formula  symmetry  system  functional  result
Cu2Y2Ge  Cmmm  -  BEEF-vdW  density of states within about 0.2 eV of the Fermi level 0.662 states/eV per atom
anti-CdCl2-type Y2C  -  applied [11-20]–[0001] shear of +3.38%  MS2  density of states within about 0.2 eV of the Fermi level 0.781 states/eV per atom; mean Fermi velocity 2.032 10⁵ m/s
Rh5Cu4  I4/mmm  -  PBEsol  density of states within about 0.2 eV of the Fermi level 1.528 states/eV per atom
Ag3Ti2  I4/mmm  under an applied pressure of 15 GPa  PBEsol+SOC  density of states within about 0.2 eV of the Fermi level 0.985 states/eV per atom; largest spin moment on one atom 0.454 μB; largest orbital moment on one atom, in size 0.007 μB